| crystal | space group | functional | result |
|---|---|---|---|
| CoC4N2H4Cl2 | #65 | DFT-HSE06 | theoretical band gap 2.92 eV |
| S4Sc5Se | #166 | DFT-r2SCAN | electric field gradient (EFG) Vzz at selenium nuclei 3.43 ×10²¹ V/m²; EFG asymmetry parameter η at the Se site 0.00 |
| AuLa4Ru | #15 | DFT-r2SCAN | minimum La–Ru interatomic distance 2.80 Å; minimum La–Au interatomic distance 3.08 Å |
| SrPt2Al5 | Immm | DFT-r2SCAN | plasma energy ħω_p 4.80 eV; rms electron group velocity at EF 7.59 ×10⁵ m/s; figure of merit ρ0λ 17.9 ×10⁻¹⁶ Ω m²; minimum unscreened plasma frequency 4.19 eV; max. plasma freq. 5.54 eV; figure of merit ρλ along the optimal transport axis 13.8 ×10⁻¹⁶ Ω m² |